diamond cubic Si in Fd-3m, boron–platinum complex (B(Si)–Pt(Si)), charge 0, spin 1/2, about C3v symmetry, nucleus: Pt with 1 B at 2.16 Å and 3 Si at 2.38 Å, part of the defect, 2.16 Å from the atom with the most spin by PBEsol on HSE06 geometries => Voronoi spin population of the atom 0.112 electrons